Formula  Space group  System  Functional  Remark  Result
reaction dmap* + NH3* → Hdmap* + NH2* on Cu(111)  -  Hdmap: 1-dimethylamino-2-propanol, dmap: 1-dimethylamino-2-propoxide  r²SCAN+rVV10//rev-vdW-DF2  the same calculation in rev-vdW-DF2 missed its lab check  activation barrier from the separately adsorbed reactants 1.03 eV
amorphous GeS2  -  reaction S-S + HF → S-F + H-S of one molecule with one S-S bond, lowest found in a search over such bonds  r²SCAN+rVV10  this method missed its lab check on reaction energies; a learned potential made the glass  reaction energy (from the free gas and the empty glass, negative if favourable) 0.85 eV
diamond cubic Si  #227  H$_{i}$-N$_{Si}$, charge 0, atom: Si with 1 H at 1.47 Å and 3 Si at 2.32 to 2.33 Å, 1.5 Å from the defect  r²SCAN ΔSCF  such values missed their lab check; one k-point can split like atoms by about 0.3 eV; the frozen core may make Si's shifts 10 to 20% too large; r2SCAN's shift here is over 100% off that measured for like bonds  initial-state part of the Si 2p shift (relative to the perfect crystal) -0.49 eV; final-state (screening) part of the Si 2p shift (relative to the perfect crystal) 0.18 eV
single F dopant replacing a host atom 2.5 Å under the Mo(111) surface  -  fluorine relaxes away from the ideal site  RPBE on rescaled rev-vdW-DF2 geometries  the same calculation in rev-vdW-DF2 missed its lab check on pure metals; a host atom moved far off its site; metastable, as a structure with a displaced host atom lies over 1 eV lower  substitution energy (F taken from gaseous HF minus ½ H2, Mo returned to solid Mo) 3.91 eV; segregation energy (from the like site 5.2 Å deep, negative if this site is favored) -0.23 eV
aqueous conversion of [Bi(C3H4N2)(H2O)7]³⁺ (dodecahedral, singlet, ligand bound by 1 ring N, protonated at ring N) to [Bi(C3H4N2)(H2O)8]³⁺ (capped square antiprismatic, singlet, ligand bound by 1 ring N, protonated at ring N)  -  balanced by liquid water; ligand, in any protonation state: pyrazole  LC-ωPBE-D3(BJ)/SMD//B3LYP-D4 with no outer waters  not checked against measurements  standard Gibbs energy change at 25 °C 16.0 kJ/mol
adsorbed cyclic CH$_2$CH$_2$CHCHCH on the Al$_3$Sc(111) surface exposing both Al and Sc  -  -  rev-vdW-DF2  this method missed its lab check  formation energy (against CH4(g) and H2(g)) 4.55 eV
O vacancy with added F near the interface of SiO2 on the polar faces of 4H-SiC  -  0.9 Å into a-SiO$_2$ from interface 1, SiO$_2$/4H-SiC(0001) (Si face)  TASK  one site in one model; shallow levels aren't counted; the passivant doesn't stay bonded at the defect  stable charge with the Fermi level at the VBM of 4H-SiC 1 e; stable charge with the Fermi level at the CBM of 4H-SiC -1 e
a free-standing (110) film of 3 cation layers cut from rock salt (Fm-3m) GaN  -  bare  PBEsol on r²SCAN+rVV10 geometries  not checked against measurements; unsure, as the film's gap is nearly or fully closed in r2SCAN+rVV10  surface energy (mean of both faces) 2.2 J/m²; energy relative to the bulk wurtzite (P63mc) phase 2036.7 meV per cation; magnitude of the difference between its faces' vacuum levels 0.00 eV